Within r2SCAN, intermetallic Sc6Ru5Pt (space group Immm, No. 71) is found to have an electronic density of states N(EF) with SO coupling of 0.52 per eV per atom and a cohesive energy per atom with spin-orbit coupling (SOC) of 5.71 eV/atom.
Within r2SCAN, intermetallic Ca5Au4In (space group P4/mmm, No. 123) is found to have an electronic density of states N(EF) with SO coupling of 0.60 per eV per atom.
intermetallic TiTaNb2 (space group P4/mmm, No. 123) was studied in r2SCAN, where its electronic density of states N(EF) with SO coupling equals 1.40 per eV per atom and its cohesive energy per atom with spin-orbit coupling (SOC) equals 6.17 eV/atom.
Within r2SCAN, Ba3Sn4Bi (space group I4/mcm) is found to have an electronic density of states N(EF) with SO coupling of 0.55 per eV per atom.
Within r2SCAN, the calcium gold germanide CaAu6Ge2 (space group P4/mmm, No. 123) is found to have an electronic density of states N(EF) with SO coupling of 0.30 per eV per atom.
intermetallic Sr2PtCuAl4 (space group Amm2, No. 38) was studied in r2SCAN, where its electronic density of states N(EF) with SO coupling equals 0.45 per eV per atom.
MgAuZn11 (space group C2/m) was studied in r2SCAN, where its electronic density of states N(EF) with SO coupling equals 0.28 per eV per atom.
intermetallic HfIr4Al3 (space group P4/mmm, No. 123) was studied in r2SCAN, where its electronic density of states N(EF) with SO coupling equals 0.27 per eV per atom and its cohesive energy per atom with spin-orbit coupling (SOC) equals 6.30 eV/atom.
La2PdPtZn4 (space group Amm2) was studied in r2SCAN, where its electronic density of states N(EF) with SO coupling equals 0.46 per eV per atom.
Within r2SCAN, intermetallic Pt9Cu2Ag (space group P4/mmm, No. 123) is found to have an electronic density of states N(EF) with SO coupling of 0.82 per eV per atom.
Within r2SCAN, intermetallic BaAuGa2Sn (space group Imm2, No. 44) is found to have an electronic density of states N(EF) with SO coupling of 0.34 per eV per atom.
Within r2SCAN, intermetallic TaCuZn2 (space group P4mm, No. 99) is found to have an electronic density of states N(EF) with SO coupling of 0.39 per eV per atom and a cohesive energy per atom with spin-orbit coupling (SOC) of 3.63 eV/atom.
Within r2SCAN, intermetallic WFe2Ir (space group P4/mmm, No. 123) is found to have an electronic density of states N(EF) with SO coupling of 0.57 per eV per atom and a cohesive energy per atom with spin-orbit coupling (SOC) of 5.82 eV/atom.
Y2Fe2Rh2IrB4 (space group Fmmm) was studied in r2SCAN, where its electronic density of states N(EF) with SO coupling equals 0.36 per eV per atom and its cohesive energy per atom with spin-orbit coupling (SOC) equals 5.97 eV/atom.
intermetallic RuRhPt (space group I4mm, No. 107) was studied in r2SCAN, where its electronic density of states N(EF) with SO coupling equals 0.88 per eV per atom and its cohesive energy per atom with spin-orbit coupling (SOC) equals 5.53 eV/atom.
Within r2SCAN, BaCuAu (space group P-6m2) is found to have an electronic density of states N(EF) with SO coupling of 0.35 per eV per atom.
intermetallic Co2Pd8Pt (space group C2/m, No. 12) was studied in r2SCAN, where its electronic density of states N(EF) with SO coupling equals 0.93 per eV per atom.
SrSnS2 (space group P4/mmm) was studied in r2SCAN+rVV10, where its electronic density of states N(EF) with SO coupling equals 0.001 per eV per atom.
Within r2SCAN+U+rVV10, the thallium vanadium bromide Tl3VBr7 (space group C2, No. 5) is found to have an electronic density of states N(EF) with SO coupling of 0.12 per eV per atom.
Within r2SCAN, intermetallic Ti5MoIr4 (space group P4/mmm, No. 123) is found to have an electronic density of states N(EF) with SO coupling of 0.84 per eV per atom.
Within r2SCAN+rVV10, CaCuBi (space group F-43m) is found to have an electronic density of states N(EF) with SO coupling of 0.07 per eV per atom.
the yttrium iron iridium boride Y2Fe2Ir3B4 (space group Fmmm, No. 69) was studied in r2SCAN, where its electronic density of states N(EF) with SO coupling equals 0.37 per eV per atom and its cohesive energy per atom with spin-orbit coupling (SOC) equals 6.20 eV/atom.
Within r2SCAN, Zr4SnGeC2 (space group P-6m2, No. 187) is found to have an electronic density of states N(EF) with SO coupling of 0.31 per eV per atom.
Within r2SCAN+rVV10, the barium magnesium bismuth antimonide Ba3Mg2Bi2Sb2 (space group C2/m, No. 12) is found to have an electronic density of states N(EF) with SO coupling of 0.15 per eV per atom.
Within r2SCAN, intermetallic Pt2AgSn (space group P4/mmm, No. 123) is found to have an electronic density of states N(EF) with SO coupling of 0.33 per eV per atom.
Within r2SCAN, intermetallic Rh6IrPd (space group P4/mmm, No. 123) is found to have an electronic density of states N(EF) with SO coupling of 1.12 per eV per atom.
Within r2SCAN, CeMgPt (space group P-62m) is found to have an electronic density of states N(EF) with SO coupling of 1.27 per eV per atom.
intermetallic YIrZn (space group P-62m, No. 189) was studied in r2SCAN, where its electronic density of states N(EF) with SO coupling equals 0.46 per eV per atom and its cohesive energy per atom with spin-orbit coupling (SOC) equals 4.69 eV/atom.
La6Si2BiTe3 (space group C2/m, No. 12) was studied in r2SCAN+rVV10, where its electronic density of states N(EF) with SO coupling equals 0.25 per eV per atom.
Within r2SCAN, intermetallic Ag5Au2Sn (space group Pbam, No. 55) is found to have an electronic density of states N(EF) with SO coupling of 0.29 per eV per atom.
Within r2SCAN, the hafnium nickel silicide Hf2NiSi2 (space group C2/m, No. 12) is found to have an electronic density of states N(EF) with SO coupling of 0.56 per eV per atom and a cohesive energy per atom with spin-orbit coupling (SOC) of 6.08 eV/atom.
MgZrPt2Al2 (space group P-3m1) was studied in r2SCAN, where its electronic density of states N(EF) with SO coupling equals 0.44 per eV per atom and its cohesive energy per atom with spin-orbit coupling (SOC) equals 5.08 eV/atom.